free pair of neutral selenium and lead atoms, lowest-energy state found, zero impact parameter, as a function of c.m. collision energy / scalar-relativistic r²SCAN (remark: not checked against measurements; lacks spin-orbit coupling, which matters here) / distance of closest approach (at 1 eV) 1.872 Å / distance of closest approach (at 3 eV) 1.811 Å / distance of closest approach (at 10 eV) 1.668 Å / distance of closest approach (at 30 eV) 1.464 Å / distance of closest approach (at 100 eV) 1.194 Å
Si–Si bond breaking by F⁻ attack on SiH₂(SiH₃)-SiH₃ in water (cluster model for Si), associative attack at 1 molar etchant, with 3 more water molecules included explicitly / r²SCAN-D4/SMD//B3LYP-D4 (remark: this method missed its lab check; rough, as its top isn't a saddle) / Gibbs energy barrier at 25 °C (largest rise from the reactants or any minimum reached first) 103.8 kJ/mol / log10 of the Eyring rate per bond in s⁻¹ (25 °C, 1 mol/L of etchant) -5.4
Cu₂O(100) with bridging OH at an areal density of 5.6/nm², standing in for copper's native oxide, reaction [C5H7O2]* + Hf(NMe2)4 → NMe2* + [C5H7O2]Hf(NMe2)3* (Hf(NMe2)4 = tetrakis(dimethylamido)hafnium) at a full inhibitor layer of acetylacetone (enol) (bound by Hacac + OH* → C5H7O2* + H2O; 2.8 per nm²), supercell area 1.43 nm², p_gas = 10 Pa / transition-state theory on optB88-vdW//r²SCAN+rVV10 (remark: not checked against measurements; from a constrained structure, not a true saddle; with estimated vibrations) / Arrhenius activation energy of the reaction from the adsorbed state (250 °C) 1.84 eV / log10 of the rate constant of the reaction from the adsorbed state in s⁻¹ (250 °C) -7.8 / log10 of the forward rate per site in s⁻¹, ignoring the reverse reaction (250 °C) -16.2
electron-impact fragmentation of VO(OH)₂ gas into the cation V(OH)₂⁺ and the atomic anion O⁻ / B2GP-PLYP-D3(BJ)//ωB97X-D3(BJ) (remark: not checked against measurements) / thermochemical threshold energy at 0 K 12.48 eV
Al(CH3) adsorbed on Al-terminated θ-CuAl2(001) / r²SCAN+rVV10//rev-vdW-DF2 (remark: the same calculation in rev-vdW-DF2 missed its lab check) / formation energy (against Al(s), CH4(g) and H2(g)) 0.44 eV
α-Ga₂O₃, Crᵢ center / r²SCAN with HSE06 band edges (remark: a lower state may be missing; less sure for a partly filled d or f shell; a charge may not be stable; an unsure finite-size correction; the carriers may be the host's own; the host's gap may be too narrow) / transition level above valence band (+6/+5) 0.26 eV / transition level below conduction band (+6/+5) 4.38 eV
hafnon (HfSiO₄), P_Si center, charge 0, spin 1/2, about C2 symmetry, nucleus: Hf with 8 O at 2.11 to 2.27 Å, 3.5 Å from the atom with the most spin, mean of 2 alike / HSE06 (remark: this charge is never the stable one) / net spin on the atom (in its Voronoi cell) 0.007 electrons / net d spin on the atom (in its PAW sphere) 0.007 electrons
interstitial H near the SiO₂/Si(110) interface, 1.5 Å into the Si from interface 1, bonded to 2 Si at charge +1, bonded to 1 Si at charge -1, Fermi level at the VBM of Si, against H2 molecules / HSE06 (remark: one site in one model; its depth differs with its charge; not checked against measurements) / formation energy (charge -1) 2.36 eV
oxygen interstitial (O_i) in amorphous In-Zn oxide with In:Zn = 5:1, at a site where it rests at charge 0 as a peroxide ion, with O bonded to Zn at 1.98 Å, Zn at 2.05 Å, In at 2.22 Å, and O bonded to Zn at 2.01 Å, In at 2.42 Å, In at 2.44 Å, Fermi level at the conduction band minimum, against ½O2 / r2SCAN (remark: a learned potential made the glass; not checked against measurements, and a related check on crystals missed; one site in one model) / formation energy (charge 0) 0.46 eV
non-crystalline SiBCN with 8 atom % H (represented by Si₂₈B₂₄N₅₄C₈H₁₀), reaction B-C + NH3 → B-NH2 + H-C of one molecule with one B-C bond, at one 1.72 Å B–C bond selected for a low transition-state energy, attacked B coordinated by 1 N and 2 C, leaving C by 4 B at 87°, 109° and 119° to that bond / r²SCAN+rVV10 (remark: not checked against measurements; the glass is a bond-switching model; this glass's gap and easiest reactions may be those of defects) / energy of the molecule beside the bond before it reacts (relative to the free gas and the empty glass) -1.33 eV
slab model of the tetragonal ZrO₂ (110) surface (P42/nmc, free-standing, 8 cation layers), indices based on a 3.6 × 3.6 × 5.2 Å unit cell, bare surfaces / r²SCAN+rVV10 (remark: not checked against measurements; it may have no barrier to the lower form; only metastable) / mean cation Bader charge in cation layer 1 (counted from the surface, mean of both faces) 2.61 e / mean cation Bader charge in cation layer 2 (counted from the surface, mean of both faces) 2.68 e / mean cation Bader charge in cation layer 3 (counted from the surface, mean of both faces) 2.68 e / mean cation Bader charge in cation layer 4 (counted from the surface, mean of both faces) 2.68 e
GaSb (F-43m), coherent twin boundary on (111), a rotation twin, under 2% tensile biaxial strain in the plane / r2SCAN / expansion normal to the fault 0.018 Å / step in an electron's potential energy across the fault (going towards the cation face) -0.002 eV